| compound | case | method | remark | smallest bonded Ti–O distance [Å] | longest Ti-O bond distance [Å] | surface–adsorbate Ti–S bond length [Å] |
|---|---|---|---|---|---|---|
| hydroxylated (001) surface of anatase TiO₂ with 4.7 terminal OH groups per nm² | surface Ti atom (bonded to 4 O, and to S of the adsorbate; 1.5 Å below the adsorbate-free surface's top heavy atom) beside the adsorbed product of the step OH* + H2S → SH* + H2O, adsorption density 0.78 nm⁻² | r²SCAN+rVV10 | the real surface's full reconstruction is left out; the product may have lower forms | 1.75 | 2.01 | 2.38 |